When a (0 0 1) slab of LaCoAsN (P4/nmm) (outermost layer La, subsurface N) is calculated with DFT-r2SCAN, the work function is 1.94 eV.

When a (1 0 1) slab of Pt₈In₂As (P4/mmm) (outermost layer a half layer of Pt, subsurface Pt and Pt) is calculated with DFT-r2SCAN, the work function is 4.92 eV.